Calculated properties

Compound, Symmetry, Method, (ρλ)_max (worst transport axis) [×10⁻¹⁶ Ω m²]
Al4Pd8La, I4/mmm, r2SCAN, 15.0
NbCoIr2, Amm2, r2SCAN, 21.5